## Al(tBu)3 adsorbed on bare Cu(111), coverage 0.67 per nm², intact
r2SCAN+rVV10 results
shortest bond from adsorbate H to surface Cu: 2.01 Å
largest change in Al-C bond length on adsorption: 0.025 Å
largest change in C-H bond length on adsorption: 0.014 Å